Computed values

Formula & Symmetry & System & Functional & Remark & Result & experiment \\
\hline
monoclinic Bi6Se4S2Te3 & Cm & - & r²SCAN & - & calculated minimum direct band gap 1.315 eV & - \\
tetragonal Sc3RhCo2 & I4/mmm & P = 3 GPa & PBEsol & - & density of states within about 0.4 eV of the Fermi energy 0.473 states/eV per atom; spin polarization near the Fermi level 4.26 %; maximum local spin moment 0.277 μ_B & - \\
triclinic C18H12Br4 & P-1 & - & DSH & doubtful: the k-mesh, or the interpolation on it, may be too coarse & calculated minimum direct band gap 2.433 eV & - \\
tetragonal Ta3Ti3In2 & I4mm & - & PBEsol & - & formation energy -0.13 eV atom⁻¹ & - \\
trigonal PbMg7S6Se2 & P3m1 & - & PBEsol & doubtful & hole effective mass (harmonic mean over directions) 5.226 m_e & - \\
monoclinic CsK2Cu3C6 & C2/m & - & PBEsol & - & average volume per atom 24.1 Å³ per atom & - \\
orthorhombic SrYF5 & Immm & - & HSE06 & - & formation energy -4.17 eV atom⁻¹ & - \\
trigonal Zn3Mn3Se2Te4 & P3m1 & - & HSE06 & doubtful: it includes the strain energy of another functional's geometry & formation energy -0.68 eV atom⁻¹ & - \\
orthorhombic MgTiAg4 & Cmmm & +1.5% axial strain along [100] at fixed cross-section & r²SCAN & - & density of states within about 0.2 eV of the Fermi energy 0.458 states/eV per atom; strain energy E_s 2.419 meV/atom; longitudinal stress in uniaxial tension (+) or compression (−) 2.833 GPa & - \\
orthorhombic PbHgSe2 & Amm2 & P = 2 GPa & rev-vdW-DF2 & - & density of states within about 0.2 eV of the Fermi energy 0.311 states/eV per atom; average electron speed at the Fermi level 4.273 10⁵ m/s & - \\
TiNiCu2 & P21/m & -1% biaxial strain in the (001) plane & PBEsol & - & average volume per atom 12.1 Å³ per atom & - \\
powellite (calcium molybdate) & - & - & PET-MAD-S 1.6 (machine-learned potential) & - & Voigt–Reuss–Hill shear modulus 39.27 GPa; aggregate Young's modulus Y (VRH) 102.0 GPa; elastic modulus C11 146.7 GPa; elastic modulus C12 67.20 GPa; elastic modulus C13 51.42 GPa; elastic modulus C33 128.5 GPa & shear modulus = 39.9 GPa (powellite, single crystal, 298 K, isotropic average), Young's modulus = 103 GPa, C11 = 144 GPa (powellite, single crystal, 298 K), C12 = 64.8 GPa (single crystal, 293 K), C13 = 44.6 GPa (single crystal), C33 = 128.2 GPa (tetragonal, single crystal, 298 K) \\
tetragonal MnCo5Ga2 & I4/mmm & under biaxial strain of +1% in the (110) plane & r²SCAN & - & density of states within about 0.2 eV of the Fermi energy 0.333 states/eV per atom; spin polarization near the Fermi level 17.62 %; maximum local spin moment 3.317 μ_B & - \\
rhombohedral Cd6S5Te & R3 & - & HSE06 & - & calculated minimum direct band gap 1.888 eV & - \\
trigonal B4NP2As & P3m1 & - & GFN1-xTB (tight binding) & - & lowest ω_opt(Γ) (< 0 if imaginary) 122.7 cm-1 & - \\
CsCl-type IrAl & - & P = 16 GPa & WC & - & density of states within about 0.2 eV of the Fermi energy 0.251 states/eV per atom; average electron speed at the Fermi level 4.670 10⁵ m/s & - \\
HfAgZn2 & Fm-3m & - & PBEsol & - & compression modulus 123 GPa & - \\
tetragonal Sc2AgCu2 & I4/mmm & - & SOGGA & doubtful: it includes the strain energy of another functional's geometry & formation energy -0.22 eV atom⁻¹ & - \\
hexagonal TaNi3 & P6_3/mmc & - & r²SCAN & - & formation energy -0.32 eV atom⁻¹ & - \\
AsSb & Fm-3m & - & rev-vdW-DF2 & - & formation energy 0.04 eV atom⁻¹ & - \\
monoclinic FeCo3Au3 & Cm & - & HSE06 & - & magnetization M 1.35 μB/atom & - \\
triclinic K2H4CoSe2O10 & P-1 & - & PBEsol & - & maximum local spin moment 2.576 μ_B; median optical excitation energy 8.146 eV & - \\
Sn8S3Se4Te & P4/mmm & - & SCAN+rVV10 & - & formation energy -0.35 eV atom⁻¹ & - \\
CrMoSi3C5 & R3m & - & PBEsol & - & magnetization M 0.20 μB/atom & - \\